With MACE-MPA-0 (machine-learned potential), we obtain for ZrTiN2O (space group C2/m) (remark: doubtful: the cell and its end members may not have kept one structure) an energy of mixing from Ti2N2O and Zr2N2O in the C2/m structure of -25.90 meV/atom.